Computed values

According to DFT (r2SCAN), the sodium lithium tantalum oxide Na2LiTaO4 in Cm (remark: doubtful: the cell and its end members may not have kept one structure) has a formation energy referenced to the C2/m phases of Li3TaO4 and Na3TaO4 of 24.85 meV atom⁻¹.